Q: What does LDA give for Bi1 In2 Ni8 (space group P4/mmm, no. 123)?
A: The density of states within about 0.4 eV of the Fermi energy is 1.087 states/eV per atom.

Task: estimate the vdW-DF2 result for Cu4 Mo1 Ni3 (space group Pmm2, no. 25).
Answer: density of states within about 0.4 eV of the Fermi energy 1.032 states/eV per atom

Task: estimate the PBEsol result for Al2 Co1 Cu1 Ir2 Ti2 (space group P4̄m2, no. 115).
Answer: density of states within about 0.4 eV of the Fermi energy 0.573 states/eV per atom, electron spin polarization in an energy window around EF 18.74 % and largest local magnetic moment (spin contribution) 1.030 μB

Q: What does r²SCAN+SOC give for a neutral V(Pt) center (next to 3 Pt) in La2 Pt3 Sn1 (space group P6₃/mmc, no. 194) (36-atom host supercell)?
A: The density of states within about 0.4 eV of the Fermi energy is 0.615 states/eV per atom.

Task: estimate the MS1 result for Ge substituting for Si in CoPdSi (space group P4/nmm) (1 in 8).
Answer: density of states within about 0.4 eV of the Fermi energy 0.752 states/eV per atom

Task: estimate the SCAN+rVV10 result for a neutral V(Ga) center (8-fold site) in Ba1 Ga4 Mg6 (space group P6̄m2, no. 187) (33-atom host supercell).
Answer: density of states within about 0.4 eV of the Fermi energy 0.330 states/eV per atom

Q: What does HSEsol give for CaMnFeSi2 (space group I-4m2)?
A: The density of states within about 0.4 eV of the Fermi energy is 0.362 states/eV per atom, the electron spin polarization in an energy window around EF is -11.41 % and the largest local magnetic moment (spin contribution) is 3.887 μB.

Task: estimate the LDA result for Al8 Cu1 Ti3 (space group Imm2, no. 44).
Answer: density of states within about 0.4 eV of the Fermi energy 0.464 states/eV per atom